Calculations on KLaZrTiO6 (space group P2/m, no. 10) (pressurized to 4.5 GPa) with DFT-PBE yield a lattice constant a of 5.559 Å, a lattice constant b of 4.041 Å, a lattice constant c of 5.751 Å, a density of 5.310 g/cm³, a mean distance to the nearest neighbour of 2.114 Å and a shortest distance from Zr to its first shell of neighbours of 2.020 Å. With DFT-PBE, we obtain for Er3Co8Sn4 intermetallic (space group P6_3mc, no. 186) a volume of 16.8 Å³ per atom.